DFT results

* (001)-oriented orthorhombic BiTiHf surface (Pnma, orthorhombic), 9.1 Å slab: rev-vdW-DF2 density of states within about 0.2 eV of the Fermi level 1.028 states/eV per atom
* tetragonal VGeO4 (I41md, tetragonal): CHGNet 0.3.0 (machine-learned potential) bulk modulus 182 GPa
* (001)-oriented orthorhombic AgAu surface (Imma, orthorhombic), 12.1 Å slab: PBEsol work function 4.67 eV
* monoclinic CuI2Cl (P21/m, monoclinic): PBEsol (remark: doubtful) electron effective mass 1.90 electron masses
* (110)-oriented tetragonal ordered MgZr0.5Ti0.5 surface (P4mm, tetragonal), 4.2 Å slab: r2SCAN+D3(BJ) surface energy 1.46 J/m²
* orthorhombic TaYN2O (Pmc21, orthorhombic): HSE06 formation energy -2.06 eV per atom
* SrLaSi4 (I-4m2), neutral Sr interstitial, 30-atom cell: PBEsol density of states within about 0.4 eV of the Fermi level 0.415 states/eV per atom
* TiTa2Ge2 (P4/mbm), (100) surface, 6.7 Å film: r2SCAN mean distance to the nearest neighbour 2.622 Å, distance between the film's outermost nuclei 5.459 Å, shortest distance between two atoms 2.598 Å
* triclinic ordered Ga0.5Al0.5P0.875As0.125 (P1, triclinic), neutral vacant gallium site (site 3 of 4), 32-atom supercell, elemental reference states: r2SCAN+rVV10 (remark: doubtful: it includes the strain energy of another functional's geometry) formation energy 4.86 eV
* (110)-oriented tetragonal Cu5Ta surface (P4/mmm, tetragonal), 3.8 Å slab: r2SCAN+D3(BJ)-ATM+SOC (remark: doubtful: it includes the strain energy of another functional's geometry) surface energy 2.19 J/m²
* tetragonal Ni2RhV (P4/mmm, tetragonal): HSE06 volume 11.7 Å³ per atom
* Ca4ZnO5 (I4): SevenNet-l3i5+D3(BJ) (machine-learned potential) formation energy -2.73 eV per atom